When molybdenum digermanide (MoGe₂) (P6₂22) (-0.75% (0001) biaxial strain) is calculated with r2SCAN+D3(BJ)-ATM, the strain energy per atom is 1.751 meV/atom and the ⟨σ∥⟩ (tension positive) is -2.561 GPa.

We ran HSE06 hybrid DFT on CdGeI₄ (C2/m) and found that its theoretical smallest direct gap is 2.872 eV.

We ran MACE-MPA-0 (machine-learned potential) on In₃Zr₂Sc (Cmmm) (-1.2% (010) biaxial strain) and found that its volume is 22.0 Å^3/atom.

We ran r2SCAN meta-GGA on ZrCu₂BeS₄ (P1) and found that its formation energy from the elements is -1.03 eV per atom.

We ran revPBE0 on Hg4SSe2Te (C2) and found that its theoretical band gap is 0.27 eV.

When SnPb₄S₄Te (I4mm) (-0.5% uniaxial deformation along [100]) is calculated with GGA-PBEsol, the strain energy per atom is 0.123 meV/atom and the stress along the uniaxial loading direction (positive for tension) is -0.264 GPa.

We ran TASK on Ba₃As₂O₈ (R3̄m) (keeping the Ba₃Nb₂O₈ lattice) and found that its directional harmonic mean hole mass ⟨1/mh*⟩⁻¹ is 2.877 mₑ.

We ran BLYP on CaZrO3 (I4/mcm) (on the lattice of SrZrO3) and found that its theoretical band gap is 3.53 eV.

When ThOI₂ (R3m) is calculated with SevenNet-l3i5+D3(BJ) (machine-learned potential), the polycrystalline shear modulus in the Voigt-Reuss-Hill approximation is 17.08 GPa, the polycrystalline Young's modulus (Hill) is 45.49 GPa, the elastic constant C11 is 138.6 GPa, the elastic constant C12 is 79.73 GPa, the elastic constant C13 is 10.84 GPa and the elastic constant C33 is 38.58 GPa.

When ReVMo₂S₈ (Imm2) is calculated with optB88-vdW, the directional harmonic mean hole mass ⟨1/mh*⟩⁻¹ is 0.870 mₑ.

We ran r2SCAN meta-GGA on In2CoNiBi2 (R3m) and found that its calculated density is 9.938 g/cc, its nearest-neighbor distance averaged over all atoms is 2.734 Å, its cell parameter a is 4.489 Å, its unit cell dimension c is 21.98 Å and its mean distance between the Bi site and its first-shell neighbors is 2.924 Å.

We ran HSE06 hybrid DFT on Ag₂SrS₂ (I4₁/amd) (+0.75% uniaxial deformation along [100]) and found that its electron effective mass is 0.28 mₑ.